With r2SCAN meta-GGA, we obtain for the recoil ejection of AlF3 from the surface of (1-102)-oriented fluorinated α-Al2O3 with 8.2 terminal F per nm² and 8.2 bridging F per nm² (outward-normal kick to the whole AlF3 group incl. shared ligands, 3 Al-O and 4 F-Al bonds to the surface, Al 1.57 Å below the highest atom, 1.22 nm² cell, 0 K) a mean length of its Al-O bonds to the surface (before the kick) of 1.98 Å, a mean length of its F-Al bonds to the surface (before the kick) of 1.95 Å, a mean Al-F bond length within the group (before the kick) of 1.84 Å, a total Bader charge of the group (before the kick) of -0.09 e, a Bader charge of the kicked Al (before the kick) of 2.52 e and a mean Bader charge of the Al bonded to it (before the kick) of 2.51 e.